Computed values

monoclinic hafnium oxide in P21/c, monoclinic, nitrogen at an interstitial site (N_i), net spin 0 μB at charge +3 and 1 μB at charge +2 | r2SCAN + one-dimensional multiphonon theory with HSE06 coupling (remark: a lower electronic state was found; the host also self-traps holes; the repulsion is overstated; such values missed their lab check badly, and real capture can be far faster) | hole capture cross section by direct multiphonon emission at 300 K for the defect in charge state +2 2.4e-23 cm²
beta-Si3N4 in P63/m, interstitial Ir, net spin 0 μB at charge -1 and 1 μB at charge -2 | r2SCAN + one-dimensional multiphonon theory with HSE06 coupling (remark: one charge is never the lowest (negative U); other routes probably dominate; such values missed their lab check badly, and real capture can be far faster) | direct multiphonon-emission cross section for conduction-band electron capture at 300 K, q = -1 9.2e-22 cm²
silicon-I, substitutional copper atom (Cu_Si), net spin 1 μB at charge 0 and 0 μB at charge -1 | HSE06 + one-dimensional multiphonon theory (remark: the spin is unsure; a lower electronic state was found; the carrier changes its orbital on the way; from an extrapolated curve; such values missed their lab check badly, and real capture can be far faster) | direct multiphonon-emission cross section for conduction-band electron capture at 300 K, q = 0 1.3e-19 cm² | direct multiphonon-emission cross section for conduction-band electron capture at 150 K, q = 0 1.4e-21 cm² | direct multiphonon-emission cross section for conduction-band electron capture at 450 K, q = 0 1.5e-18 cm² | electron capture coefficient C_n at 300 K by direct multiphonon capture, initial charge state 0 2.7e-12 cm³/s | E_a of the electron capture cross section around 300 K, defect initially in charge state 0 0.17 eV
wurtzite gallium nitride, antimony atom occupying a nitrogen lattice site (Sb_N), net spin 1 μB at charge +1 and 0 μB at charge 0 | r2SCAN + one-dimensional multiphonon theory with HSE06 coupling (remark: from an extrapolated curve; such values missed their lab check badly, and real capture can be far faster) | hole capture cross section by direct multiphonon emission at 300 K for the defect in charge state 0 1.3e-14 cm²
IGZO (InGaZnO4) in P2/m, monoclinic, indium vacancy paired with a lithium atom occupying a zinc lattice site (V_In–Li_Zn), with its cations ordered, on the In site with 6 O neighbours at a mean 2.19 Å, net spin 2 μB at charge -2 and 1 μB at charge -3 | DD-r2SCAN + one-dimensional multiphonon theory with HSE06 coupling (remark: one charge is never the lowest (negative U); the pair isn't bound at some charges; such values missed their lab check badly, and real capture can be far faster) | direct multiphonon-emission cross section for conduction-band electron capture at 300 K, q = -2 1.1e-19 cm²
quartz (silica) in P3221, trigonal, potassium at an interstitial site (K_i), net spin 1 μB at charge 0 and 0 μB at charge -1, in a metastable form at charge -1 | r2SCAN + one-dimensional multiphonon theory with HSE06 coupling (remark: one charge is never the lowest (negative U); near or past the s-wave limit, so it only shows fast capture; such values missed their lab check badly, and real capture can be far faster) | direct multiphonon-emission cross section for conduction-band electron capture at 300 K, q = 0 3e-16 cm²
zinc-blende Si0.5Ge0.5, silicon vacancy paired with a gallium atom occupying a silicon lattice site (V_Si–Ga_Si), an ordered alloy, net spin 0 μB at charge +1 and 1 μB at charge 0 | HSE06 + one-dimensional multiphonon theory (remark: the same atoms are lower as another defect; the carrier changes its orbital on the way; such values missed their lab check badly, and real capture can be far faster) | hole capture cross section by direct multiphonon emission at 300 K for the defect in charge state 0 4.5e-14 cm² | hole capture cross section by direct multiphonon emission at 150 K for the defect in charge state 0 8.7e-14 cm² | hole capture cross section by direct multiphonon emission at 450 K for the defect in charge state 0 3e-14 cm² | hole trapping coefficient at 300 K via direct multiphonon emission, trap charge state 0 prior to capture 7.7e-07 cm³/s | apparent activation energy E_σ for hole capture at charge 0, from the cross-section near 300 K -0.03 eV
4H-SiC in P63mc, interstitial N, net spin 1 μB at charge 0 and 0 μB at charge -1, in a metastable form at charge -1 | DD-r2SCAN + one-dimensional multiphonon theory with HSE06 coupling (remark: such values missed their lab check badly, and real capture can be far faster) | direct multiphonon-emission cross section for conduction-band electron capture at 300 K, q = 0 7.8e-15 cm²
monoclinic zirconia in P21/c, monoclinic, zirconium vacancy (V_Zr), net spin 1 μB at charge -3 and 0 μB at charge -4 | r2SCAN + one-dimensional multiphonon theory with HSE06 coupling (remark: one charge is never the lowest (negative U); the carrier changes its orbital on the way; the host also self-traps holes; from an extrapolated curve; near or past the s-wave limit, so it only shows fast capture; such values missed their lab check badly, and real capture can be far faster) | hole capture cross section by direct multiphonon emission at 300 K for the defect in charge state -4 1e-13 cm²
beta-gallium oxide, magnesium atom occupying a gallium lattice site (Mg_Ga), on the Ga site with 6 O neighbours at a mean 2.00 Å, net spin 2 μB at charge +1 and 1 μB at charge 0, in a metastable form at charge 0 | DD-r2SCAN + one-dimensional multiphonon theory with HSE06 coupling (remark: the carrier changes its orbital on the way; the host also self-traps holes; from an extrapolated curve; near or past the s-wave limit, so it only shows fast capture; such values missed their lab check badly, and real capture can be far faster) | hole capture cross section by direct multiphonon emission at 300 K for the defect in charge state 0 1.3e-14 cm²
corundum (alumina), antimony atom occupying an aluminum lattice site (Sb_Al), net spin 0 μB at charge +2 and 1 μB at charge +1 | DD-r2SCAN + one-dimensional multiphonon theory with HSE06 coupling (remark: one charge is never the lowest (negative U); from an extrapolated curve; other routes probably dominate; such values missed their lab check badly, and real capture can be far faster) | direct multiphonon-emission cross section for conduction-band electron capture at 300 K, q = +2 1.2e-18 cm²